DFT results

monoclinic Al<sub>3</sub>NAsSb [Cm], V<sub>Al</sub>[0] center (site 1 of 6), relative to the pure elements, supercell of 36 atoms by vdW-DF2 (remark: doubtful: it includes the strain energy of another functional's geometry) => defect formation energy 0.32 eV
CaZnIn4 [Cmcm], (110) surface, 4.3 Å film by HISS (remark: doubtful) => work function 4.06 eV
monoclinic Cu<sub>4</sub>Au [C2/m], V<sub>Cu</sub>[0] center, supercell of 30 atoms, under gold-rich conditions by MACE-MPA-0 (machine-learned potential) => defect formation energy 0.79 eV
(110)-oriented monoclinic Sn<sub>6</sub>Au<sub>3</sub>NiPd<sub>2</sub> surface [C2/m], film 4.0 angstroms in thickness by r2SCAN => calculated band gap 0.00 eV
AlBiSe [P21/m], sheet, 1 layer by rVV10 => ionization potential 4.44 eV
Cu2HgSiSe2Te2 [C2] by r2SCAN => lattice constant a 12.72 Å, lattice constant b 5.966 Å, lattice constant c 5.944 Å
monoclinic FeBaN<sub>3</sub> [C2/m] by HSE06 => largest spin moment on one atom 1.791 μB
(101)-oriented tetragonal Al<sub>3</sub>Cu<sub>2</sub>Ru surface [P4/mmm], film 14.2 angstroms in thickness by PBEsol => work function 4.51 eV